Within DD-PBE0, ordered MgS0.2Te0.2Se0.6 (space group Cm) is found to have a theoretical band gap of 3.17 eV.

Within HSE06+D3(BJ), a two-dimensional crystal of Zr2TaSnSe8 (space group Pm) (2L) is found to have a DOS near E_F (about ±0.2 eV) of 0.216 states/eV per atom.

Within GGA-PBEsol, ordered Ga0.4Al0.6N(001) (space group C2/m) (slab thickness = 9.2 Å) is found to have a surface energy per unit area of 2.05 J/m^2.

Within r2SCAN meta-GGA, SrCa3Mg4 (space group P4/mmm) is found to have a DOS near E_F (about ±0.4 eV) of 0.802 states/eV per atom.